Calculated properties

Task: estimate the rev-vdW-DF2//r2SCAN+rVV10 result for the reaction HfCp(NMe2)3 → C11H22HfN3* + H* (by C-H scission; HfCp(NMe2)3 = (cyclopentadienyl)tris(dimethylamido)hafnium) at a full inhibitor layer of 1,2,4-triazole (bound by triazole → C2H2N3* + ½ H2; 5.4 per nm²) on bare Cu(111) (1.48 nm² cell) (remark: not checked against measurements; an unconfirmed saddle; the inhibitors move aside, over an unknown barrier).
Answer: energy of the transition state with respect to the separated reactants 0.22 eV, activation energy from the adsorbed state 1.41 eV and shift of the transition-state energy by the inhibitor, inhibited less uninhibited surface, each at its best site 0.56 eV

Q: What does RPBE on r2SCAN+rVV10 geometries give for a short-circuited Mo(110)/Hf0.5Zr0.5O2(001)/Mo(110) capacitor with a polar Pca2_1 film (10 cation planes thick, ordered alloy, bcc Mo strained to fit the film, abrupt single-domain model, polarization counted from cubic fluorite) (remark: the same calculation in HSE06 missed its lab check)?
A: The n-type Schottky barrier with polarisation pointing away from the interface is 1.45 eV, the EC − EF at the interface that the polarisation points towards is 1.27 eV, the hole Schottky barrier height with polarization pointing away from the interface is 2.69 eV and the EF − EV at the interface that the polarisation points towards is 2.87 eV.

Task: estimate the r2SCAN+rVV10 result for tetrakis(dimethylamido)hafnium adsorbed on a full inhibitor layer of 1,2,4-triazole (bound by triazole + OH* → C2H2N3* + H2O; 3.4 per nm²) on amorphous SiO2 with 4.1 OH per nm² (1.45 nm² cell) (remark: one patch of a glass that a learned potential made; the slab has a lower form).
Answer: closest Hf···N contact, Hf of the molecule to N of an inhibitor 2.48 Å, Δz of the precursor's Hf from the undisturbed layer's top heavy atom, positive above it 0.7 Å and q_Bader of the adsorbed molecule 0.02 e

Task: estimate the r2SCAN+rVV10 with HSE06 band edges result for a N interstitial defect (N_i) in B3 AlSb (remark: a lower state may be missing).
Answer: ZPL (e⁻ capture at q = 0) 0.92 eV, relaxation energy for electron capture in charge state 0 0.30 eV, mean phonon energy ħω for electron capture at q = 0 31 meV, classical NMP barrier (e⁻ capture, initial charge state 0) 0.32 eV and spectral width of the emission at T = 300 K (e⁻ capture, initial q = 0) 0.31 eV

Task: estimate the ωB97M-V//ωB97X-D3(BJ) result for the gas-phase dissociation CoCp(C2H4)⁺ → CoCp + C2H4⁺ (remark: not checked against measurements).
Answer: E_diss at 0 K 5.21 eV

Task: estimate the PBEsol ΔSCF on r2SCAN+rVV10 geometries result for a Ti atom (bonded to 4 F, and to Ni of the surface) of intact adsorbed TiF4 on pristine NiAl (110) facet (coverage 1.08 per nm²) (remark: not checked against measurements; less sure for a transition metal in a compound).
Answer: XPS chemical shift of Ti 2p3/2 vs. Ti bonded to 4 F in TiF4(g) (adsorbate-free surface work function added) -6.47 eV

Task: estimate the r2SCAN-D4//ωB97X-D3(BJ) result for the gas-phase ion-pair formation e⁻ + Mg(NH2)(OtBu) → Mg(OtBu)⁺ (rearranged) + NH2⁻ + e⁻ (remark: not checked against measurements).
Answer: 0 K thermochemical threshold energy 9.85 eV

Task: estimate the r2SCAN+rVV10 result for the band of the Sn-H stretch of SnH3 bonded to Si (the higher in wavenumber of 2 such; one mode per cell) at the reacting site after the step SnH4(g) → SnH3* + H* (at the two atoms of one dimer (bare Si and bare Si)) on (2×1) reconstruction of clean Si(001) (2.4 nm² cell) (remark: not checked against measurements; this method's intensities are noisy on Si and Ge, and weak ones by twofold or more; the product may have lower forms).
Answer: absolute IR intensity A per cell (E-field perpendicular to the surface) 58 km/mol

Task: estimate the r2SCAN meta-GGA result for a Zn atom (neighbours O at 1.93, 2.00 and 2.03 Å; H at 1.66 Å; nearest metal Zn at 2.57 Å; 1.66 Å from the defect) at interstitial H (charge -1; as H on metal; nearest metals Zn at 1.7 Å, Zn at 1.8 Å, Ga at 2.2 Å, Zn at 2.9 Å and Zn at 3.1 Å) in amorphous multicomponent oxide with In, Ga and Zn cations in a mole ratio of 1:1:2 (remark: such values missed their lab check; a learned potential made the glass; usually not the lowest form at this charge; includes a lasting rearrangement of the glass).
Answer: C_Q (e²qQ/h) of ⁶⁷Zn -18.0 MHz and electric field gradient asymmetry parameter 0.56

Task: estimate the DFT (PBEsol) result for Ru5Si3 (space group Pbam) (r2SCAN structure, axes c < a < b).
Answer: vF (Fermi-surface average) 2.65 ×10⁵ m/s

Task: estimate the rev-vdW-DF2 result for EtCp adsorbed on Ir(111).
Answer: adsorbate net charge from Bader charge analysis -0.08 e, Δφ on adsorption at 1.03 nm² per adsorbate -1.29 eV and highest adsorbate normal-mode frequency (harmonic approximation) 3093 cm-1

Task: estimate the DD-PBE0 on HSE06 geometries result for F on C's site next to N on C's site in 4H-SiC (space group P63mc) (4H polytype, charge -1, spin 1/2, on the hexagonal site of C and the quasi-cubic site of C, about C1 symmetry, nucleus: Si with 3 C at 1.89 to 1.94 Å, 2.97 Å from the atom with the most spin) (remark: the isotropic part lacks core polarization).
Answer: ²⁹Si Fermi contact term -270 MHz and axial component b of the ²⁹Si hyperfine tensor (A∥ = a + 2b) -18.6 MHz

Task: estimate the RPBE on r2SCAN+rVV10 geometries result for one Fe atom on free-standing monolayer graphene with a V2 defect singly H-terminated at all 4 rim sites (remark: the same calculation in r2SCAN+rVV10 missed its lab check).
Answer: depth of the deepest binding site below the free-atom energy (positive if bound) 0.88 eV, energy at the penetration transition state, referenced to the free atom -0.26 eV, relative energy of the deepest site (zero: adatom on pristine sheet) -0.91 eV and energy at the top of the pass-through path measured from the adatom state on the pristine monolayer -0.29 eV

Q: What does RPBE on rescaled rev-vdW-DF2 geometries give for O in place of one N atom 2.4 Å below the N-terminated ε-TaN(10-11) surface (remark: the same calculation in rev-vdW-DF2 missed its lab check on pure metals; metastable, as the impurity lies lower away from the site)?
A: The substitution energy (O taken from gaseous H2O minus H2, N returned to gaseous NH3 minus 3/2 H2) is 0.58 eV and the solute segregation energy (zero at the corresponding site 4.8 Å deep, negative where this site is more stable) is 0.01 eV.

Q: What does DD-PBE0 on HSE06 geometries give for a F dopant on an O site (F_O) in o-HfO2 (space group Pca21, #29) (charge 0, spin 1/2, on the O site with 3 Hf at a mean 2.10 Å, about C1 symmetry, nucleus: F with 3 Hf at 2.19 to 2.28 Å and 1 O at 2.49 Å, part of the defect, 2.19 Å from the atom with the most spin) (remark: this charge is never the stable one; the electron may be partly the host's own)?
A: The ¹⁹F isotropic hyperfine interaction A_iso is -3.92 MHz, the ¹⁹F axial hyperfine parameter (A∥ − a_iso)/2 is 3.25 MHz and the Voronoi spin population of the atom is 0.008 electrons.

Q: What does ωB97X-D3(BJ) give for an intermediate complex in the gas-phase conversion of PtCl2(CO)2 and SiH4 into Pt(SiH3)Cl(CO)2 and HCl (singlet, whose only reacting bonds are the old Pt-Cl and the new Pt-Si)?
A: The hydrogen–chlorine distance for the bond that the reaction forms is 2.75 Å and the Mayer bond order of the H–Cl bond formed in the reaction is 0.00.

Task: estimate the r2SCAN meta-GGA result for an O atom (bonded to 1 In and 2 Ga at 1.83 to 2.15 Å) in amorphous multicomponent oxide with In, Ga and Zn cations in a mole ratio of 1:4:1 (defect-free, quenched sample 2) (remark: such values missed their lab check; a learned potential made the glass).
Answer: NQCC C_Q for ¹⁷O 4.89 MHz and electric field gradient asymmetry parameter 0.14

Q: What does CCSD(T)//PBE0-D3(BJ) give for the gas-phase reaction HfMe2 → HfMe + Me (remark: not checked against measurements; spin-orbit coupling is treated only roughly)?
A: The reaction enthalpy for bond cleavage at 298 K is 300.2 kJ mol⁻¹.

Task: estimate the r2SCAN with a full core hole result for an O atom (neighbours Zn at 1.85 Å (which has 3 O), Ga at 1.90 Å (4 O), In at 2.12 Å (3 O); 2.68 Å from the defect) at an O vacancy (charge 0; the missing O was bonded to 2 In and 1 Zn; nearest metals In at 2.1 Å, In at 2.2 Å, Zn at 2.5 Å, Zn at 2.8 Å and Zn at 3.6 Å) in amorphous InGaZnO4 of low density (4.75 g/cm³) (1 eV broadening, energy scale calibrated to ZnO's measured peak) (remark: not checked against measurements; a learned potential made the glass).
Answer: cross section at the 1st of 4 maxima in the O K-edge NEXAFS spectrum 1.15 Mb, O K-edge absorption cross section at the 2nd of 4 peaks 0.63 Mb, O K-edge XANES intensity at the top of peak 3 of 4 (as a cross section) 0.42 Mb and oxygen K-edge X-ray absorption cross section at peak 4 of 4 0.43 Mb

Q: What does rev-vdW-DF2 give for RuCp adsorbed on Ru(0001) precovered with 3.9 O per nm² (1.02 nm² cell) (remark: this method missed its lab check on clean surfaces)?
A: The energy of formation from Ru(s), CH4(g) and H2(g) is 5.48 eV and the shift in adsorption energy vs. the clean surface (positive if weaker) is 0.53 eV.

Task: estimate the DFT (PBEsol) result for F segregated at the Σ9 (221)[1-10] symmetric tilt grain boundary in fcc Rh (one solute atom per 0.87 nm²) (remark: the same calculation in r2SCAN missed its lab check).
Answer: solute binding energy at the most stable site relative to a substitutional site in bulk Rh, negative if bound -1.27 eV

Q: What does RPBE//PBE0-D3(BJ) give for the gas-phase reaction SiH2Br2 → SiBr2 + H2 (remark: not checked against measurements)?
A: The heat of reaction, ΔH, at 298 K is 109.5 kJ mol⁻¹.

Task: estimate the DFT (PBEsol) result for the open step along [11-2] on the (111) surface of CoSi2 (fluorite structure, unreconstructed, terrace ending in a whole Si-Co-Si layer, one layer high, from the vicinal (375) surface with terraces 9.4 Å wide, lowest-energy edge termination in PBEsol at midway chemical potentials, whose least coordinated atom is Si with 5 neighbours, with 1 more Si atom per period than the crystal and its terraces would have, for the Si atom with 5 neighbours within 2.76 Å).
Answer: atomic shift from the bulk-truncated position perpendicular to the vicinal plane (positive toward the vacuum) -0.20 Å and mean bond-length relaxation (d − d_bulk)/d_bulk -3.4 %

Q: What does rev-vdW-DF2//r2SCAN+rVV10 give for the reaction CoH* + Cl* + H2(g) → CoH2* + HCl(g) at a top Co atom (originally bonded to 5 Cl) on (10-14)-oriented CoCl2 surface (1.49 nm² cell) (remark: not checked against measurements; a state may be metastable; another spin state is close in energy; includes a rearrangement of the surface; its electronic state is in doubt)?
A: The ΔE_uptake of the ligand is 0.44 eV.

Task: estimate the r2SCAN on r2SCAN+rVV10 geometries result for one triplet O2 molecule in amorphous Al2SiO5 network (at one cell's lowest site, centred 2.38 Å from the nearest atom of the undisturbed glass, closest contact O to Al 2.54 Å) (remark: not checked against measurements; a learned potential made the glass; bonds of the glass change; the search can miss sites where the gas takes an electron or reacts; counted from a lower form of the glass).
Answer: incorporation energy relative to the isolated gas species (negative if bound) 0.58 eV

Q: What does rev-vdW-DF2//r2SCAN+rVV10 give for the reaction Hf(NMe2)4 → Hf(NMe2)3* + NMe2* (Hf(NMe2)4 = tetrakis(dimethylamido)hafnium) at a full inhibitor layer of butanethiol (bound by BuSH + OH* → C4H9S* + H2O; 4.1 per nm²), less one molecule per cell, on amorphous MoO3 with 4.1 OH per nm² (a model of molybdenum's native oxide) (1.46 nm² cell) (remark: not checked against measurements; from a constrained structure, not a true saddle; one patch of a glass that a learned potential made)?
A: The energy of the transition state with respect to the separated reactants is -0.27 eV, the activation energy from the adsorbed state is 0.60 eV and the shift of the transition-state energy by the inhibitor, inhibited less uninhibited surface, each at its best site is 0.80 eV.

Q: What does r2SCAN+rVV10 give for polar o-HfO2 with 3.12% of the cations replaced by Ca and 1.56% of the O sites left vacant as compensation ((001) film at -1% biaxial strain, one quasi-random Hf31CaO63 cell, single domain, axis 1 the long one and 3 along the polarization as counted from fluorite) (remark: not checked against measurements)?
A: The stiffness tensor element c11 is 431 GPa, the stiffness tensor element c22 is 406 GPa, the stiffness tensor element c33 is 413 GPa, the stiffness tensor element c23 is 141 GPa, the stiffness tensor element c13 is 135 GPa and the stiffness tensor element c12 is 180 GPa.

Task: estimate the B2GP-PLYP-D3(BJ)//ωB97X-D3(BJ) result for the gas-phase reaction e + ScCl3(AsH3) → ScCl2(AsH3) + Cl⁺ + 2e (remark: not checked against measurements).
Answer: 0 K thermochemical threshold energy 18.30 eV

Task: estimate the r2SCAN+rVV10 result for the tetragonal P42/nmc phase of ZrO2 with Sn on 6.25% of the cation sublattice and charge-uncompensated vacancies on 3.12% of the O sublattice (stress-free, one quasi-random Zr30Sn2O62 cell).
Answer: mean atomic charge of Sn from Bader analysis 1.45 e, mean atomic charge of Zr from Bader analysis 2.69 e and mean atomic charge of O from Bader analysis -1.35 e

Q: What does r2SCAN+rVV10//rev-vdW-DF2 give for adsorbed HCHO on Mo(110) (remark: the same calculation in rev-vdW-DF2 missed its lab check)?
A: The energy of adsorption (negative = exothermic) is -2.68 eV and the formation energy E_f with respect to gaseous CH4, H2O and H2 is -0.07 eV.

Task: estimate the r2SCAN-D4//rev-vdW-DF2 result for solid Co(SiF3)(CO)4 (molecular crystal, space group Cmce, 4 formula units per primitive cell) (remark: the same calculation in rev-vdW-DF2 missed its lab check on differences between like compounds; melting and decomposition are ignored; this method overstates metal-organics' vapor pressures, on average over tenfold).
Answer: log10 of the vapor pressure in Pa at -75 °C -1.4, log10 of the vapor pressure in Pa at -25 °C 1.9, log10 of the vapor pressure in Pa at 25 °C 4.2 and sublimation point at 1 Torr 251 K

Task: estimate the transition-state theory on optB88-vdW//r2SCAN+rVV10 result for the reaction MoCp2H2 → C10H11Mo* + H* (by C-H scission; MoCp2H2 = bis(cyclopentadienyl)dihydridomolybdenum) at a full inhibitor layer of butanethiol (bound by BuSH → C4H9* + S* + ½ H2; 2.7 per nm²) on clean W(110) surface (1.48 nm² cell, gas at 10 Pa) (remark: not checked against measurements; from a constrained structure, not a true saddle; the inhibitors move aside, over an unknown barrier; the top may be a constrained point on the way into the layer; with estimated vibrations).
Answer: log k (base 10, k in s⁻¹) for the surface reaction from the adsorbed state at 250 °C 2.7